Simulation summary

r2SCAN+rVV10 gives lutetium-doped GaN, rocksalt phase, doping level 50% of cation sites (stress-free, one quasi-random Ga24Lu24N48 cell) (remark: not checked against measurements) a lattice constant a of 4.531 Å.